Computed values

We ran HSE on the S<sub>C</sub>–S<sub>C</sub> complex in diamond (C) (charge -1, spin 1/2, about Cs symmetry, nucleus: C with 3 C at 1.52 to 1.55 Å and 1 S at 2.10 Å, 2.1 Å from the atom with the most spin) and found that its isotropic ¹³C hyperfine coupling a is 85.8 MHz, its axial ¹³C hyperfine coupling b (A∥ = a + 2b) is 13.1 MHz, its net spin on the atom (in its Voronoi cell) is 0.113 electrons, its net s spin on the atom (in its PAW sphere) is 0.014 electrons and its net p spin on the atom (in its PAW sphere) is 0.072 electrons.
We ran PBEsol on HSE06 geometries on Be on Si's site in 3C-SiC (space group F-43m) (3C polytype, charge 0, spin 1, about C2v symmetry, nucleus: C with 3 Si at 1.87 Å and 1 Be at 2.11 Å, with the most spin, mean of 2 alike) and found that its isotropic ¹³C hyperfine coupling a is 19.0 MHz, its axial ¹³C hyperfine coupling b (A∥ = a + 2b) is 15.0 MHz and its net spin on the atom (in its Voronoi cell) is 0.348 electrons.